DFT results

formula  space group  method  result
Sn$_{2}$As$_{2}$STe$_{4}$  P$\bar{3}$m1  r2SCAN-L  m$_{e}$* 0.14 m₀
CaRu2S2O4  C2  DFT (LDA)  computed energy gap 0.0 eV
V$_{4}$Cr$_{2}$N$_{3}$  C2  DFT (r2SCAN)  V/N 10 A^3/atom
Ir$_{5}$Co$_{3}$  P4/mmm  hybrid DFT (HSE06)  net magnetic moment μ 0.8 μB per atom